DFT results

crystal; space group; system; method; remark; result
monoclinic ZrO2; -; hydrogen–yttrium defect pair (H_i–Y_Zr), charge -1, spin 1/2, about C1 symmetry, nucleus: Zr with 7 O at 2.08 to 2.26 Å, 3.24 Å from the atom with the most spin; PBEsol on HSE06 geometries; "hardly checked against measurements for such a metal; this charge is never the stable one; the orbital term is left out, and may be large; the isotropic part lacks core polarization"; ⁹¹Zr anisotropic hyperfine coupling constant b (A∥ = a + 2b) -5.94 MHz
extra Rh atom in PSG with P:Si = 1:8; -; charge: +1, configurational average over supercells; r2SCAN+rVV10 on r2SCAN geometries; "not checked against measurements; the glass is a bond-switching model"; diffusion barrier for 10 Å of travel starting at the global-minimum site 1.24 eV
zinc-blende InP; No. 216; sulfur–carbon defect pair (S_P–C_P), lowest formation energy configuration for each q; HSE; -; "formation energy change ΔE_form of the defect in charge state 0 for a -1.5% hydrostatic change in cell volume -138 meV; formation energy change ΔE_form of the defect in charge state 0 for a +1.5% hydrostatic change in cell volume 132 meV; strain-induced change in formation energy of the defect in charge state 0, most favourable orientation, (001) biaxial strain of -2% -180 meV; strain-induced change in formation energy of the defect in charge state 0, most favourable orientation, (001) biaxial strain of +2% 150 meV; ΔE_form (-1% strain, uniaxial stress ∥ [110], q = 0, most stable orientation) -45 meV; ΔE_form (+1% strain, uniaxial stress ∥ [110], q = 0, most stable orientation) 34 meV"
hexagonal La2O3; No. 164; strontium–aluminum defect pair (Sr_La–Al_La), q = -1; r²SCAN; such values missed their lab check; "ΔEB(O 1s) w.r.t. perfect bulk (initial-state approx., 1 atom, 1.3 Å from defect center) -0.13 eV; ΔEB(O 1s) w.r.t. perfect bulk (initial-state approx., 1 atom, 1.7 Å from defect center) -0.15 eV; O 1s binding-energy shift from the defect-free crystal in the initial-state approximation (average of 2 atoms 2.9 Å from the defect center) -0.01 eV; O 1s binding-energy shift from the defect-free crystal in the initial-state approximation (average of 2 atoms 3.0 Å from the defect center) -0.24 eV; O 1s binding-energy shift from the defect-free crystal in the initial-state approximation (average of 2 atoms 3.4 Å from the defect center) -0.17 eV; average initial-state O 1s core-level shift (CLS, binding-energy scale) from pristine bulk for 2 atoms in the shell 4.3 Å from the defect center, lower in value of the shell's 2 environments -0.41 eV"
amorphous In-Ga-O with In:Ga = 1:2; -; "Ga atom (bonded to 4 O; 3.69 Å from the defect) at an O vacancy holding one H (charge +1; as H on metal; the missing O was bonded to 1 In and 2 Ga; nearest metals Ga at 1.9 Å, In at 2.2 Å, Ga at 2.3 Å, Ga at 3.1 Å and Ga at 3.7 Å)"; r²SCAN; "not checked against measurements; a learned potential made the glass; without the cell's charged background, about 0.2 eV higher per unit of positive charge; with the core hole its sign may differ"; "initial-state Ga 1s core-level shift (CLS) from the mean Ga binding energy in the defect-free film 0.09 eV; Ga 1s BE shift (initial state only, same atom, defective minus pristine) 0.17 eV"
HfN; Fm-3m; in tension along [111], other stresses relaxed; RPBE; past the first instability in r2SCAN; "tensile Cauchy stress σ at a strain of 35% 81.8 GPa; tensile Cauchy stress σ at a strain of 37.5% 84.1 GPa; tensile Cauchy stress σ at a strain of 40% 85.4 GPa; tensile Cauchy stress σ at a strain of 42.5% 86.1 GPa; tensile Cauchy stress σ at a strain of 45% 85.6 GPa; tensile Cauchy stress σ at a strain of 47.5% 84.3 GPa"
BN; F-43m; interstitial Fe, charge -1, 1 unpaired electron, no free-carrier scattering, 1e20 defects/cm³, 300 K, relaxation-time approximation; HSE06 (partly with r2SCAN force constants) + T-matrix and Boltzmann transport; "the same calculation in r2SCAN missed its lab check on dopants that give free carriers; the defect's scattering is probably a little low; leaves out scattering by the defect's spin or reorientation; may not be converged in the phonon mesh; from a small supercell, whose images affect the defect strongly"; "phonon frequency f_50 at 50% of the accumulated κph 6.1 THz; phonon mean free path Λ corresponding to a normalized cumulative thermal conductivity of 50% 190 nm"
TaN; No. 189; interstitial silicon (Si_i); r²SCAN; "not checked against measurements; may not be converged with the cell's size; it pushes an atom of N off its site"; Si defect formation energy (reference: elemental bulk Si) 6.65 eV